formula & symmetry & system & theory & DOS within ~0.2 eV of E$_{F}$ [states/eV per atom] \\
\hline
tetragonal MoGeSi & I4mm, #107 & - & DFT-LDA & 0.124 \\
orthorhombic hafnium monoboride (HfB) & Pnma, #62 & fixed TiB cell & DFT (PBEsol) & 0.501 \\